Simulation summary

According to r²SCAN molecular dynamics, the recoil ejection of HfF from the surface of surface-fluorinated monoclinic HfO₂(1̄11) (F areal density 18.3 nm⁻²) (HfF (bridging ligands included) given a 22.28 eV kick normal to and out of the surface, 3 Hf-O, 3 Hf-F and 1 F-Hf bonds to the surface, Hf lying 2.23 Å below the top atom, 1.31 nm² lateral cell, 0 K, one MD run) has a gain in potential energy (at 262.76 fs) of 12.53 eV.
According to r²SCAN+rVV10 + transition-state theory with a kT/h prefactor, missing O atom near the interface of amorphous Hf₀.₅Zr₀.₅O₂ with amorphous SiO₂ (5.4 Å into the amorphous SiO2 from interface 1, total charge 0, reaction: Si-Si + H2 → Si-H + H-Si) (remark: one path at one site in one model; the products have a lower arrangement; not checked against measurements) has a log10 of the zero-point-corrected reverse rate per second (at 125 °C) of -7.2 and a log10 of the zero-point-corrected reverse rate per second (at 400 °C) of 1.3.
According to HSE06 at r²SCAN's lattice, a defect pair of a fluorine interstitial and sulfur substituting for carbon in 4H-SiC (4H host, defect with charge +1 and Cs point-group symmetry) (remark: further local modes may be missing) has a mean distance from F to 3 Si neighbours (for the defect's F) of 1.926 Å.
At the ωB97M-V//ωB97X-D3(BJ) level, the gas-phase ligand-exchange reaction Hf(CH₃)Cl₃ + Al(CH₃)₃ → Hf(CH₃)₂Cl₂ + Al(CH₃)₂Cl (remark: not checked against measurements) shows a reaction enthalpy at 298 K of 23.3 kJ/mol, a Gibbs energy of reaction at 100 °C and 1 bar of 17.1 kJ/mol, a Gibbs energy of reaction at 200 °C and 1 bar of 15.3 kJ/mol, a Gibbs energy of reaction at 300 °C and 1 bar of 13.5 kJ/mol and a Gibbs energy of reaction at 400 °C and 1 bar of 11.7 kJ/mol.
According to LAK on r²SCAN geometries, a Ga atom (bonded to 5 O; 3.32 Å from the defect) at an O vacancy (charge 0; the missing O was bonded to 3 Ga; nearest metals Ga at 2.1 Å, Ga at 2.1 Å, Ga at 2.3 Å, Ga at 3.0 Å and Ga at 3.2 Å) in amorphous Ga2O3 (remark: such values missed their lab check; a learned potential made the glass) has a quadrupole coupling C_Q of ⁷¹Ga of 17.5 MHz.
According to DFT-r2SCAN, a defect pair of a nitrogen vacancy and iron substituting for gallium in α-GaN (total spin moment of 5 μB in the +3 charge state and 4 μB in the +2 charge state, with a metastable structure in the +3 charge state) (remark: one charge would lose its carrier to a band; from an extrapolated curve; such barriers missed their lab check, and real ones can be far lower) has a Marcus capture barrier (hole capture at charge +2) of 0.64 eV.
At the RPBE//rev-vdW-DF2 level, Si₃H₈_ads + F_ads → SiH₃SiH₂SiH₂_ads + HF_ads on the Si-terminated tetragonal MoSi₂(112) surface pre-covered by 14.5 fluorine atoms per square nanometre (1.24 nm² surface supercell) (remark: the surface itself rearranges; an adsorbed state may be short-lived; the layer rearranges into a higher form than its reference, and a lower one may exist; the layer has a lower arrangement that the search missed; the barrier may be far too high, as the path may not begin at the reactant's lowest pose; may include a further rebuilding of the surface) shows a reverse activation barrier from the separately adsorbed products of 2.06 eV.
At the RPBE level, boundary diffusion of F in hcp Ru along the (112̄1)[11̄00] symmetric tilt boundary (remark: the same calculation in r2SCAN missed its lab check) shows a migration barrier of the pair of substitutional F and a vacancy on Ru sites (along [1-100]) of 1.79 eV, a migration barrier of the pair of substitutional F and a vacancy on Ru sites (along [11-2-6]) of 1.91 eV, a migration barrier of the interstitial F (along [1-100]) of 0.73 eV and a migration barrier of the interstitial F (along [11-2-6]) of 0.73 eV.
According to r²SCAN+rVV10, the reaction SiH2Cl* → SiH2* + Cl* (decomposition of an adsorbed fragment; the group's Cl moves to a surface Si atom that is three or more bonds from its site, and its Si atom bonds to a surface Si atom that is two bonds from its site) at the two atoms of one dimer (Si-SiH2Cl and Si-Cl) on otherwise clean Si(001)-2×1, strained by +1.5% in its plane (2.44 nm² cell) (remark: not checked against measurements; a state with two lone dangling bonds may have a lower, spin-polarized form; the reference surface relaxed to a lower form) has a reaction energy of -0.64 eV.
At the ωB97M-V/SMD//B3LYP-D4 with no outer waters level, the aqueous conversion of [Ti(HPO4)2(OH)2(H2O)]²⁻ (distorted octahedral, singlet, ligand bound by 3 phosphoryl O, protonated at phosphoryl O ×2) to [Ti(HPO4)2(OH)2]²⁻ (octahedral, singlet, ligand bound by 4 phosphoryl O, protonated at phosphoryl O ×2) (balanced by liquid water; ligand, in any protonation state: phosphate) (remark: not checked against measurements) shows a standard Gibbs energy change at 25 °C of -10.5 kJ/mol.
According to DFT-PBEsol, a periodically ordered alloy containing 1 Be_In per 8 In lattice sites in InP (F4̄3m) (electrically neutral F4̄3m cell of In₇BeP₈, tensile test along [111], fully relaxed apart from the imposed strain) has a true tensile stress (at 1% tensile strain) of 0.91 GPa, a true tensile stress (at 2.5% tensile strain) of 2.27 GPa, a true tensile stress (at 5% tensile strain) of 4.57 GPa, a true tensile stress (at 7.5% tensile strain) of 6.84 GPa, a true tensile stress (at 10% tensile strain) of 8.64 GPa and a true tensile stress (at 11.2% tensile strain) of 9.09 GPa.
According to DFT-r2SCAN, Cr on Si's site in Si2N2O (Cmc21) (net spin 1 μB at charge +1 and 2 μB at charge 0) (remark: such energies were too low in their lab check) has a vertical emission energy if radiative (electron capture at charge +1) of 4.27 eV and a vertical photoionization energy (hole release from charge +1) of 1.36 eV.
At the transition-state theory with Eckart tunneling on ωB97M-V//ωB97X-D3(BJ) level, the gas-phase reaction Pt(CH₂CHCH₂)₂ + SiH₃N(CH₃)₂ → Pt(CH₂CHCH₂)(N(CH₃)₂) + SiH₃CH₂CHCH₂ (remark: not checked against measurements) shows a log10 of the rate constant in cm³ molecule⁻¹ s⁻¹ (100 °C, high-pressure limit) of -29.9, a log10 of the rate constant in cm³ molecule⁻¹ s⁻¹ (200 °C, high-pressure limit) of -27.1, a log10 of the rate constant in cm³ molecule⁻¹ s⁻¹ (300 °C, high-pressure limit) of -25.2 and a log10 of the rate constant in cm³ molecule⁻¹ s⁻¹ (400 °C, high-pressure limit) of -23.9.
At the DFT-HSE06 level, a defect pair of yttrium substituting for aluminum and oxygen substituting for nitrogen in wurtzite AlN (P6₃mc) (charge 0, spin 1/2, about C1 symmetry, nucleus: Al with 3 N at 1.90 to 1.92 Å and 1 O at 2.01 Å, with the most spin) (remark: this charge is never the stable one; the isotropic part lacks core polarization) shows a principal ²⁷Al hyperfine value (smallest in size) of 204 MHz, a principal ²⁷Al hyperfine value (middle in size) of 205 MHz and a principal ²⁷Al hyperfine value (largest in size) of 266 MHz.
At the DFT-r2SCAN level, an O atom (bonded to 3 Ga; 2.81 Å from the defect) at interstitial H (charge -1; as H on metal; nearest metals Ga at 1.6 Å, Ga at 2.3 Å, Ga at 2.8 Å, Ga at 2.9 Å and Zn at 3.0 Å) in a-GaZnO (Ga:Zn = 5:1) (remark: such values missed their lab check; a learned potential made the glass; usually not the lowest form at this charge) shows a quadrupole coupling C_Q of ¹⁷O of 5.71 MHz and a field-gradient asymmetry η of 0.17.
According to a collision-limit estimate on CCSD(T)//PBE0-D3(BJ), the gas-phase reaction Zr(OH)(OMe)3 → Zr(OH)(OMe)2 + OMe (remark: not checked against measurements) has a log10 of an upper bound on the high-pressure rate constant in s⁻¹ (200 °C) of -33.8, a log10 of an upper bound on the high-pressure rate constant in s⁻¹ (300 °C) of -24.6 and a log10 of an upper bound on the high-pressure rate constant in s⁻¹ (400 °C) of -18.1.
According to binary-encounter-Bethe (BEB) theory on G0W0 levels//ωB97X-D3(BJ), gaseous Y(NCO)3 (name: tris(isocyanato)yttrium) (remark: not checked against measurements) has an electron-impact ionization rate coefficient (Maxwellian electrons, kT = 2 eV) of 2.7e-16 m³/s, an electron-impact ionization rate coefficient (Maxwellian electrons, kT = 3 eV) of 2.5e-15 m³/s, an electron-impact ionization rate coefficient (Maxwellian electrons, kT = 5 eV) of 1.9e-14 m³/s and an electron-impact ionization rate coefficient (Maxwellian electrons, kT = 10 eV) of 1.1e-13 m³/s.
At the HSE06 on r²SCAN geometries level, an In atom (with a share of the trapped electrons; neighbours O at 2.16, 2.19, 2.27 and 2.32 Å; nearest metal In at 2.99 Å; 2.04 Å from the defect) at an O vacancy holding one H (charge -1; as H on metal; the missing O was bonded to 4 In; nearest metals In at 2.0 Å, In at 2.0 Å, In at 2.5 Å, In at 2.5 Å and Zn at 3.4 Å) in amorphous In-Ga-Zn oxide (In:Ga:Zn = 10:1:1) (remark: such values missed their lab check, which had only other elements; a learned potential made the glass; it may ionize in a larger cell; metals trap two of the electrons, and in HSE06 such forms are almost never as stable as charge +1) shows a quadrupole coupling C_Q of ¹¹⁵In of -210 MHz and a field-gradient asymmetry η of 0.33.
According to PBE0-D3(BJ)/SMD//B3LYP-D4, the aqueous cleavage of the Si-O bond of Si(OH)3-OCH3 (a cluster model of deposited SiO2) by water (helped by H3PO4) (3 further explicit waters, etchant at 1 mol/L, associative path) (remark: this method missed its lab check; the change with temperature is unreliable) has a log10 of the Eyring rate per bond in s⁻¹ (80 °C, 1 mol/L of etchant) of 1.4 and a log10 of the Eyring rate per bond in s⁻¹ (160 °C, 1 mol/L of etchant) of 1.4.
According to DFT-r2SCAN, a Ga atom (bonded to 4 O; 3.95 Å from the defect) at an O vacancy (charge +2; the missing O was bonded to 1 Ga and 2 Zn; nearest metals Ga at 2.2 Å, Zn at 2.4 Å, Zn at 2.6 Å, Ga at 3.2 Å and Ga at 3.5 Å) in amorphous In-Ga-Zn oxide (In:Ga:Zn = 1:4:1) (remark: not checked against measurements; a learned potential made the glass; includes a lasting rearrangement of the glass; without the cell's charged background, about 0.2 eV higher per unit of positive charge; with the core hole its sign may differ) has an initial-state Ga 1s binding-energy shift (relative to its element's mean in the defect-free film) of 0.33 eV and an initial-state Ga 1s binding-energy shift (relative to the same atom without the defect) of 0.08 eV.
At the ωB97X-D3(BJ) level, the transition state of the gas-phase silylation SiH2I2 + SiHCl3 → SiHI2SiCl3 + H2 (singlet path) shows a H-H distance (forming bond) of 0.97 Å and a H-H Mayer bond order (forming bond) of 0.40.
According to DD-PBE0 on HSE06 geometries, a gold interstitial in α-Al₂O₃ (charge 0, spin 1/2, about C1 symmetry, nucleus: O with 3 Al at 1.80 to 1.90 Å and 1 Au at 2.19 Å, 2.19 Å from the atom with the most spin) (remark: this charge is never the stable one) has an isotropic ¹⁷O hyperfine coupling a of -141 MHz, an axial ¹⁷O hyperfine coupling b (A∥ = a + 2b) of -21.6 MHz, a quadrupole coupling eQVzz/h of ¹⁷O of -1.67 MHz and a net spin on the atom (in its Voronoi cell) of 0.128 electrons.
According to r²SCAN+rVV10, a ferroelectric Pca2_1 Hf₀.₅Zr₀.₅O₂(001) film sandwiched between O-terminated RuO₂(100) electrodes under short-circuit conditions (8 cation planes thick, ordered alloy, rutile RuO2 strained to fit the film, abrupt single-domain model, polarization counted from cubic fluorite, with 1/2 H added for each outermost cation at its top interface, polarized toward the top interface, at the interface that the polarization points toward) (remark: not checked against measurements; an electrode reconstructed; the film reconstructed here) has an areal density of contacts from the film's Hf to the electrode's Ru of 6.3 per nm², a shortest length of contacts from the film's Hf to the electrode's Ru of 2.73 Å, a mean length of contacts from the film's Hf to the electrode's Ru of 3.26 Å, an areal density of contacts from the film's Zr to the electrode's Ru of 6.3 per nm², a shortest length of contacts from the film's Zr to the electrode's Ru of 2.77 Å and a mean length of contacts from the film's Zr to the electrode's Ru of 3.18 Å.
According to TASK on r²SCAN geometries, GaSb (F-43m) with Ca on 3.12% of the Ga sites (5.5×10²⁰ cm⁻³) (periodic array of neutral dopants, at the undoped r2SCAN+rVV10 lattice, site symmetry 3m, no spin-orbit coupling) (remark: not checked against measurements; another form is close in energy, and other methods may prefer it) has an energy of the conduction valley at L relative to the band edge (undoped host) of 0.225 eV, a change on doping in the energy of the conduction valley at L relative to the band edge of -0.065 eV, an energy of the conduction valley at 0.81 of the way from Γ to X relative to the band edge (undoped host) of 0.684 eV and a change on doping in the energy of the conduction valley at 0.81 of the way from Γ to X relative to the band edge of -0.159 eV.